First-principles data

* Ga3InSe2S2 (P3m1, No. 156), +1.5% uniaxial strain along [1-100]: MACE-MPA-0+D3(BJ) (machine-learned potential) atomic volume 24.9 Å³/atom
* BiSnInAg9 (P3m1, No. 156): PW91 DOS near EF (about ±0.4 eV) 0.327 states/eV per atom